Calculated properties

Within DFT (PBEsol), Ga2Al4AsBi5 (P3m1) ((11-20) plane strained biaxially by +2%, remaining dimensions unchanged) is found to have an average nearest-neighbor distance of 2.699 Å, a minimum distance from As to its nearest neighbors of 2.505 Å and a longest As–X distance (X = first-shell neighbor) of 2.681 Å.